First-principles data

With PBEsol on HSE06 geometries, we obtain for B on Si's site next to interstitial Mn in diamond cubic Si in Fd-3m (charge +1, spin 5/2, about C3v symmetry, nucleus: Si with 4 Si at 2.36 to 2.42 Å and 1 Mn at 2.82 Å, 2.82 Å from the atom with the most spin, mean of 3 alike) an atomic spin population (Voronoi partitioning) of 0.051 electrons.